Simulation summary

| Formula | Space group | Method | Result |
|---|---|---|---|
| C6H5O3N | P21/m | r²SCAN+rVV10 | hole effective mass along b 2.1 m_e; hole mass 4° off the bc-plane normal 2.9 m_e; effective mass of holes at 4° to the c-axis 6.2 m_e |
| weberite-type Ag2MgInF7 | - | DFT (r2SCAN) | hole effective mass along b 26 m_e; m*_h,a 46 m_e |
| TlNbO(P2O7) | P21/c | DFT (r2SCAN) | valence-band hole effective mass at an angle of 2° to a 2.3 m_e; hole effective mass at 2° from the c* axis 18 m_e; hole effective mass along b 40 m_e |
| cesium praseodymium actinium oxide Cs3PrAc2O6 | C2/m | DFT (r2SCAN) | valence-band hole effective mass at an angle of 19° to a 1.4 m_e; hole effective mass along b 1.8 m_e; hole effective mass at 19° from the c* axis 2.0 m_e |